Simulation summary

| compound | symmetry | system | method | result |
|---|---|---|---|---|
| Al | Fm$\bar{3}$m, cubic | cleavage through a sheet of Hf on Al sites in the (111) plane, 3.63 Hf per nm² or 1 per 4 primitive cells of the plane, neutral cell, cut between atomic planes 2.30 Å apart | r2SCAN meta-GGA | traction (at a rigid opening of 2.2 Å) 2.89 GPa |
| hcp Cs | - | r2SCAN structure | HSE06 hybrid DFT | product ρλ of resistivity and mean free path (constant mean free path, along a) 32.3 ×10⁻¹⁶ Ω m²; product ρλ of resistivity and mean free path (constant mean free path, along c) 31.7 ×10⁻¹⁶ Ω m²; product ρλ of resistivity and mean free path (constant mean free path, from the conductivity's mean over directions) 32.1 ×10⁻¹⁶ Ω m² |